First-principles data

With Boltzmann equation in r2SCAN+U, we obtain for Ac2CoAlO6 in Fm-3m (temperature: 300) a mean lattice thermal conductivity in r2SCAN+U at 300 K of 10.45 W/(m K).
With Boltzmann equation in r2SCAN+U, we obtain for 3R-AgCoO₂ (temperature: 300) a mean lattice thermal conductivity in r2SCAN+U at 300 K of 79.0 W/(m K).
With Boltzmann equation in r2SCAN+U, we obtain for F₃Mn in C2/c (temperature: 300) (remark: without scattering by spins) a mean lattice thermal conductivity in r2SCAN+U at 300 K of 4.63 W/(m K) and a lattice thermal conductivity in its worst direction at 300 K by the Boltzmann equation in r2SCAN+U of 3.34 W/(m K).
With Boltzmann equation in r2SCAN+U, we obtain for MgNa₂Ni₃O₈ in R-3m (temperature: 300) a mean lattice thermal conductivity in r2SCAN+U at 300 K of 14.61 W/(m K), a lattice thermal conductivity in its worst direction at 300 K by the Boltzmann equation in r2SCAN+U of 4.18 W/(m K), a ratio of the best direction's lattice thermal conductivity to the worst's at 300 K by the Boltzmann equation in r2SCAN+U of 4.74, a mean width of the phonons, as a share of their frequency, at 300 K by the Boltzmann equation in r2SCAN+U of 0.9 % and a share of the lattice thermal conductivity that is tunnelling between modes at 300 K by the Boltzmann equation in r2SCAN+U of 3 %.